Formula & System & Method & Remark & Site-to-site variation (standard deviation) of ΔHf for the defect with charge +1 [eV] \\
\hline
F dopant at the O site of amorphous In-Zn-O with cation ratio In:Zn = 1:3 & EF = E_CBM, μ referenced to ½F2 and ½O2 & r²SCAN & a learned potential made the glass; not checked against measurements; some sites trap no further electrons & 0.34 \\